Computed values

r2SCAN+rVV10 run on bare Ru(0001), reaction Hf(OtBu)4 → Hf(OtBu)3* + OtBu* (Hf(OtBu)4 = tetrakis(tert-butoxo)hafnium) at a full inhibitor layer of butanethiol (bound by BuSH → C4H9S* + ½ H2; 5.7 per nm²), less one molecule per cell,, 1.57 nm² cell (remark: not checked against measurements; from a constrained structure, not a true saddle; the inhibitors move aside, over an unknown barrier) finished: transition-state energy referenced to the reactants at infinite separation = 6.03 eV, ETS − EIS, with the adsorbed state as initial state (IS) = 6.86 eV, TS energy on the inhibited surface relative to that on the uninhibited surface, each at its best site = 8.47 eV
rev-vdW-DF2 run on CH3NH(a) → CH3(a) + NH(a) on the Si-terminated (111) surface of TiSi2 with the C54 structure (remark: not checked against measurements) finished: reaction energy with each species adsorbed separately = -0.29 eV
HSE06 on r2SCAN geometries run on amorphous oxide with a metal composition of In:Ga:Zn = 1:1:4, O atom (bonded to 1 In and 3 Zn; 2.86 Å from the defect) at interstitial H (charge -1; as H on metal; nearest metals Zn at 1.7 Å, Zn at 1.8 Å, Zn at 2.2 Å, Zn at 2.7 Å and Zn at 2.9 Å) (remark: such values missed their lab check; a learned potential made the glass; usually not the lowest form at this charge) finished: electric quadrupole coupling constant C_Q of the O-17 nucleus = -3.52 MHz
TASK run on an O vacancy with added H near the interface of amorphous HfO2 on amorphous InGa3Zn2O8, 1.4 Å into the amorphous InGa3Zn2O8 from interface 1 (remark: one site in one model; one charge is only metastable; the glass itself may hold the carrier; the passivant doesn't stay bonded at the defect; includes a wider rearrangement of the stack; its depth differs with its charge; the same calculation in HSE06 missed its lab check) finished: (+3/+2) charge transition level above the a-InGa3Zn2O8 VBM = 3.35 eV